Calculated properties

| crystal | space group | functional | net magnetization [Bohr magnetons per atom] |
|---|---|---|---|
| tetragonal UMn4Al8 | I4/mmm | r2SCAN meta-GGA | 0.62 |
| rhombohedral Yb6NpO12 | R-3 | r2SCAN+U | 0.37 |